formula	symmetry	method	average electron effective mass [m_0]
orthorhombic LiInSnO4 (lithium indium tin oxide)	Imma	DFT-r2SCAN	0.35
monoclinic LiTlZrSe3 (lithium thallium zirconium selenide)	P2_1/m	r²SCAN+rVV10	1.10
orthorhombic MgFeAlO4 (magnesium iron aluminum oxide)	Imma	r²SCAN+U	22.00
triclinic RbCrCl3 (rubidium chromium chloride)	P-1	r²SCAN+U+rVV10	10.00
monoclinic BaSi2TeO8	C2/m	DFT-r2SCAN	0.98
monoclinic NiH6I2	C2/m	r²SCAN+rVV10	1.30
monoclinic ZnBa2Si2S7	C2/c	r²SCAN+rVV10	0.61
triclinic C10H13NaO9	P-1	r²SCAN+rVV10	32.00
rhombohedral CaBaPCl	R3m	r²SCAN+rVV10	0.50
Cs6SnCl8	R-3	r²SCAN+rVV10	3.10
Ge3As2Te6	R-3m	r²SCAN+rVV10	0.12
triclinic C10H6N6O3	P-1	r²SCAN+rVV10	7.20
tetragonal Zn3Ga2Cr12S24 (zinc gallium chromium sulfide)	I-4m2	DFT-r2SCAN	0.49
monoclinic ZnTa2O6 (zinc tantalate)	C2/m	DFT-r2SCAN	2.10
rhombohedral Rb2Ni3PdF12 (rubidium nickel palladium fluoride)	R-3m	r²SCAN+U	7.80
tetragonal MgCu2GeSe4	I-42m	DFT-r2SCAN	0.12